Computed values

According to DFT (r2SCAN), the copper aluminum zirconium sulfide CuAlZrS4 (space group Imma) (at T = 300 K) has a lattice thermal conductivity κL in the a direction of 3.2 W/(m·K), a κL along b of 3.1 W/(m·K) and a κL along c of 2.5 W/(m·K). At the DFT (r2SCAN) level, IrSi3As2 (space group P1) (remark: signs depend on the cell's orientation) shows a frequency-doubling coefficient d33 of -231 pm/V, a frequency-doubling coefficient d13 of -105 pm/V, a frequency-doubling coefficient d16 of -18.8 pm/V, a frequency-doubling coefficient d14 of -13.9 pm/V, a frequency-doubling coefficient d12 of -13.5 pm/V and a frequency-doubling coefficient d11 of -10.8 pm/V.